DFT results

compound	case	functional	remark	forward Eb with the local minimum just ahead of the TS on the path as initial state [eV]	reverse Ea from the product-side minimum next to the TS [eV]
CH₃(ads) → CH₂(ads) + H(ads) on CoSi₂(110)	-	non-spin-polarized r2SCAN+rVV10//rev-vdW-DF2 in VASP	the same calculation in rev-vdW-DF2 missed its lab check; these minima needn't be the lowest	0.608	0.329
the reaction Al(CH3)2F* → Al(CH3)F* + CH3* on IrAl(110)	-	non-spin-polarized r2SCAN+rVV10//rev-vdW-DF2 in VASP	the same calculation in rev-vdW-DF2 missed its lab check; these minima needn't be the lowest	0.183	0.292
CH₃C(ads) → CH₃(ads) + C(ads) on Mo(110)	-	non-spin-polarized r2SCAN+rVV10//rev-vdW-DF2	the same calculation in rev-vdW-DF2 missed its lab check; these minima needn't be the lowest	1.501	1.371
CH₂C(ads) → CH₂(ads) + C(ads) on Rh(111)	-	non-spin-polarized r2SCAN+rVV10//rev-vdW-DF2	the same calculation in rev-vdW-DF2 missed its lab check; these minima needn't be the lowest	1.559	0.988
reaction CCCC* → CCC* + C* on NiSi(111)	-	non-spin-polarized r2SCAN+rVV10//rev-vdW-DF2 in VASP	the same calculation in rev-vdW-DF2 missed its lab check; these minima needn't be the lowest	0.786	-0.015
the reaction PhEt* → cyclo[C(CHCH3)CHCHCHCHCH]* + H* on Ru(10-11)	PhEt: ethylbenzene	non-spin-polarized r2SCAN+rVV10//rev-vdW-DF2	the same calculation in rev-vdW-DF2 missed its lab check; these minima needn't be the lowest	0.048	0.645
the reaction cyclo[CH(SiI3)CHCHCHCH]* → cyclo[CH(SiI2)CHCHCHCH]* + I* on CsCl-type RuSi(110)	-	non-spin-polarized r2SCAN+rVV10//rev-vdW-DF2 in VASP	the same calculation in rev-vdW-DF2 missed its lab check; these minima needn't be the lowest	0.084	0.252
reaction MoOCl4* → MoOCl3* + Cl* on β-Mo2N(001)	-	non-spin-polarized r2SCAN+rVV10//rev-vdW-DF2 in VASP	the same calculation in rev-vdW-DF2 missed its lab check; these minima needn't be the lowest	0.129	0.222